formula  space group  theory  theoretical smallest direct gap [eV]
monoclinic HfSe6Sn2  C2/m  HSE06+D3(BJ)  1.117